| Crystal | Symmetry | Case | Method | Result |
|---|---|---|---|---|
| Na₂AgC₃N₃ | #8 | - | HSE06 | calculated direct gap E_g^dir 4.08 eV |
| MgPtGe | Pnma | no spin | r²SCAN | mass per unit volume 9.51 g/cm3; cohesive energy E_c 4.40 eV per atom; total density of states (TDOS) at E_F 0.289 per eV per atom |